Computed values

Crystal	Symmetry	System	Theory	Calculated minimum direct band gap [eV]
hafnium germanate (HfGeO4)	R-3m	in the HfZrO4 lattice	r2SCAN	2.004